TS of the protolysis MoCl4(g) + HN(CH3)2(g) → Mo(N(CH3)2)Cl3(g) + HCl(g), S = 1 pathway by ωB97X-D3(BJ) -> magnitude of the imaginary vibrational frequency 234 cm^-1, Hirshfeld partial charge summed over the first reactant's atoms -0.10 e, fragment spin population of reactant 1 1.90
a-SiO2 slab with 4.1 surface OH per nm², reaction O-[C3H9Si]* + MoO2Cl2 → O-MoOCl2(O[C3H9Si])* at a full inhibitor layer of (dimethylamino)trimethylsilane (bound by SiMe3(NMe2) + H* → SiC3H9* + C2H7N; 2.8 per nm²), slab cell with a surface area of 1.45 nm² by r2SCAN+rVV10 (remark: an unconfirmed saddle; one patch of a glass that a learned potential made; the slab has a lower form) -> QTAIM charge of the reacting Si atom at the transition state 2.97 e, QTAIM charge of the reacting Mo atom at the transition state 2.54 e
tetragonal (P42/nmc) ZrO2 with Y on 12.5% of the cation sites and compensating vacancies on 3.12% of the O sites, with the dopants clustered on neighbouring sites, σ = 0, Zr28Y4O62 supercell by HSE06 (remark: not checked against measurements) -> shortest cell edge in the pseudocubic setting 5.113 Å, pseudocubic lattice parameter bpc, with apc ≤ bpc ≤ cpc 5.114 Å, maximum pseudocubic lattice parameter 5.169 Å
gaseous BeO⁺, doublet, cation of: beryllium monoxide by ωB97X-D3(BJ) -> Hirshfeld charge q(Be) 1.14 e, Hirshfeld charge q(O) -0.14 e, Hirshfeld spin on Be 0.08, Hirshfeld spin on O 0.92
the reaction Al(C2H5)3* + RhCl3* → Al(C2H5)3Cl* + RhCl2* on Al/Rh-terminated RhAl(110) by RPBE//rev-vdW-DF2 (remark: this method puts whole depositions too far uphill) -> energy of reaction with all species adsorbed separately -0.74 eV
clean (111) surface of copper, butylamine adsorbed, slab cell with a surface area of 0.88 nm² by r2SCAN+rVV10 -> dipole moment change per cell upon adsorption (positive end outward = positive) 0.61 e Å, ΔΦ_ads -1.24 eV, vibrational zero-point term in the adsorption energy 0.03 eV, harmonic entropy change of adsorption, ΔS_ads(250 °C, 1 bar) -177 J/(mol K)
low-density amorphous InGaZnO4 (5.53 g/cm³), Zn atom (bonded to 4 O; 2.54 Å from the defect) at interstitial H (charge -1; as a hydroxyl; nearest metals Zn at 2.5 Å, Zn at 2.5 Å, Zn at 2.7 Å, Zn at 3.2 Å and Zn at 3.6 Å) by r²SCAN (remark: such values missed their lab check; a learned potential made the glass; it may ionize in a larger cell; metals trap two of the electrons, and in HSE06 such forms are almost never as stable as charge +1; includes a lasting rearrangement of the glass) -> ⁶⁷Zn NMR quadrupolar coupling parameter C_Q 22.6 MHz, asymmetry parameter of the nuclear quadrupole interaction 0.53
Mo (Im-3m, no. 229), randomly placed Al atoms on Mo sites, defect-to-lattice-site ratio 3.0:100 by GGA-PBEsol -> ρ_calc 10.3 g cm⁻³, volume dilatation referred to a perfect lattice of as many sites (uncertain by no less than 0.5 percentage points) -0.2 %
reactant complex of the gas-phase abstraction Ru(C2H5)Cp(CO)2 + OH → Ru(CH3CH)Cp(CO)2 + H2O, S = 1/2 by PBE0-D3(BJ)//ωB97X-D3(BJ) (remark: not checked against measurements) -> relative enthalpy ΔH at 298 K (isolated reactants taken as zero) -12.4 kJ/mol
gaseous Ti(NCO)4⁻, doublet, anion of: tetrakis(isocyanato)titanium by ωB97X-D3(BJ) -> zero-point energy EZP 1.417 eV
amorphous Si3N4 with 4.3 NH2 and 4.3 NH per nm², butyltrihydroxysilane adsorbed, 1.16 nm² cell by HSE06-D3(BJ)//r2SCAN+rVV10 (remark: not checked against measurements; one patch of a glass that a learned potential made; the slab has a lower form) -> adsorption energy for molecular (undissociated) adsorption, negative if favourable -1.54 eV
F-terminated amorphous Al2O3 (7.2 F nm⁻²), Cl atom (in Cl3Hf; bonded to Hf; Cl-Hf 2.33 Å) of reacted HfCl4 (split into Cl3Hf (on F and O) and Cl (on Al)), surface coverage 0.90 nm⁻² by r2SCAN+rVV10 (remark: one small patch, and a learned potential made the glass; the surface is metastable, as it has a lower form; other products may be lower) -> height above the topmost non-hydrogen atom of the adsorbate-free surface -0.4 Å
amorphous indium gallium zinc oxide with an atomic ratio of In:Ga:Zn = 2:3:1, Ga atom (neighbours O at 1.80, 1.85 and 1.86 Å; H at 1.63 Å; nearest metal Ga at 3.07 Å; 1.63 Å from the defect) at an O vacancy holding one H (charge 0; as H on metal; the missing O was bonded to 1 In and 2 Ga; nearest metals Ga at 1.9 Å, In at 1.9 Å, Ga at 2.1 Å, Ga at 3.1 Å and Ga at 3.6 Å) by HSE06 on r2SCAN geometries (remark: not checked against measurements; a learned potential made the glass; this method's Ga and In couplings were 30 to 70% too small in two measured radicals; the isotropic part lacks core polarization; this form is never the stable one in HSE06) -> Fermi contact term of the ⁶⁹Ga nucleus 682 MHz, ⁶⁹Ga hyperfine tensor eigenvalue closest to zero 648 MHz, ⁶⁹Ga hyperfine principal value (intermediate in magnitude) 649 MHz, ⁶⁹Ga hyperfine principal value (largest in magnitude) 748 MHz
wurtzite GaN containing 8.33 at.% boron relative to total cations, (0001) epitaxial film, biaxial strain of -3%, alloy modelled by one Ga44B4N48 SQS, spatially uniform P reversal passing through hexagonal BN-like layers by LDA -> Ps along c (ΔP/2) 154.0 μC/cm²
bare (100) facet of CaO, reaction Ca(Me2amd)* + H(Me2amd)(g) → Ca(Me2amd)2* + H* (on O) (Me2amd = N,N'-dimethylacetamidinate) at a top Ca atom (originally bonded to 5 O), A = 1.37 nm² per surface cell by RPBE//r2SCAN+rVV10 (remark: not checked against measurements; a state may be metastable) -> reaction energy of the ligand's uptake 0.22 eV
ferroelectric LiTaO3 (R3c, no. 161), substitutional P on the O site, atoms exchanged with reservoirs of the pure elements by rev-vdW-DF2 with HSE06 band edges (remark: not checked against measurements) -> formation energy ΔEf with the Fermi level at the center of the bandgap 3.33 eV, ground-state defect charge for EF − EV = Eg/2 5 e
dissociative attachment process e + MoO2Cl(OH) → Cl⁻ + MoO2(OH) in the gas phase by CCSD(T)//ωB97X-D3(BJ) (remark: not checked against measurements; some of this molecule's thresholds have a large triples correction) -> thermochemical threshold at 0 K 0.73 eV
aluminum atom in place of scandium at the Σ5 [001](310) symmetric tilt grain boundary in L12 Al3Sc, on an Sc site 1.9 Å from the boundary plane, one antisite atom per 1.06 nm² by r²SCAN (remark: not checked against measurements) -> solute segregation energy, referenced to a substitutional site in bulk Al3Sc (negative values favour segregation) -0.62 eV
aqueous conversion of [Ru(C7H3NO4)(H2O)3]⁺ (distorted octahedral, doublet, ligand bound by 2 carboxyl O and 1 ring N) to [Ru(C7H4NO4)(OH)(H2O)3]⁺ (octahedral, doublet, ligand bound by 1 carboxyl O and 1 ring N, protonated at carboxyl O), balanced by liquid water; ligand, in any protonation state: dipicolinate by r2SCAN-D4/SMD//B3LYP-D4 with no outer waters (remark: not checked against measurements) -> change in standard Gibbs free energy at 25 °C 26.2 kJ/mol
freestanding HfO2 membrane with (001) faces and 6 cation layers, derived from the polar oIII polymorph (Pca2_1), polar axis c, with 1 × (O²⁻ added on the positive face and O²⁻ taken off on the negative face) per 26 Å² cell, faces named by its polarization as cut by r2SCAN+rVV10 (remark: not checked against measurements; the film left that phase as it relaxed, and what it became depends on the search) -> vertical distance from cation layer 1 to cation layer 2, counted from the surface with positive bound charge 2.634 Å, vertical distance from cation layer 2 to cation layer 3, counted from the surface with positive bound charge 2.622 Å, vertical distance from cation layer 3 to cation layer 4, counted from the surface with positive bound charge 2.616 Å, vertical distance from cation layer 4 to cation layer 5, counted from the surface with positive bound charge 2.622 Å, vertical distance from cation layer 5 to cation layer 6, counted from the surface with positive bound charge 2.634 Å
interstitial H in amorphous Ga2O3, 180-atom sample no. 4, Fermi level at the conduction band minimum, against ½H2 by HSE06 (relaxed in HSE06) (remark: a learned potential made the glass; not checked against measurements) -> formation energy E^f[X^q] of the lowest-energy site, q = +1 -0.04 eV, minimum formation energy across sites in the -1 charge state, excluding non-hydride configurations at -1 -0.23 eV
gas-phase dissociative electron attachment e⁻ + MgCl(OSiMe3) → Mg(OSiMe3)⁻ + Cl by r2SCAN-D4//ωB97X-D3(BJ) (remark: not checked against measurements) -> thermochemical threshold at 0 K 3.44 eV
parallel bilayer of CdI2-type CaCl2 on InSe in AbbA BcA stacking, stacking sequence read from the bottom up, capital letters denote anions, lattice-matched by strain by rev-vdW-DF2 with spin-orbit coupling (remark: not checked against measurements) -> valence band edge vs. the vacuum level above the top surface (at 0.19 of the way along Γ→K) -5.979 eV, fraction of the VBM probability density in layer 1 from the bottom 97 %, fraction of the VBM probability density in layer 2 from the bottom 3 %, Γ-valley conduction band edge Ec relative to the vacuum level on the upper side -4.538 eV, fraction of the CBM state localized on layer 1 from the bottom 97 %, fraction of the CBM state localized on layer 2 from the bottom 3 %
gaseous Ir(O2CH)⁻, doublet, rearranged, anion of: (formato)iridium by PBE0-D3(BJ)//ωB97X-D3(BJ) (remark: a ground state's spin is unsure) -> electronic energy of the S = 3/2 state relative to the S = 1/2 state 0.00 eV